r2SCAN + SOC run on Y2Cu2O2SeS [P4mm] finished: intrinsic carrier concentration at 900 K = 1.1e+15 cm⁻³
r2SCAN run on ZnBe3Se4 [P-43m] (remark: signs depend on the cell's orientation) finished: electronic EO coefficient r41^el = -0.76 pm/V